Simulation summary

| crystal | case | method | remark | result |
|---|---|---|---|---|
| CH4 adsorbate on the (110) face of fluorinated rutile TiO2, 5.2 terminal F/nm² and 5.2 bridging F/nm² | molecular adsorption, coverage 0.87 nm⁻² | r²SCAN+rVV10 | the surface is metastable, as it has a lower form | min. nonbonded d(H···F), H in adsorbate, F in surface 2.63 Å; maximum change in C–H bond length upon adsorption 0.002 Å |
| Hf(NEt2)4 adsorbed on β-Si3N4(0001) with 6.0 F and 6.0 NH per nm² | molecular adsorption, coverage 0.67 nm⁻² | r²SCAN+rVV10 | - | min. nonbonded d(H···F), H in adsorbate, F in surface 2.30 Å |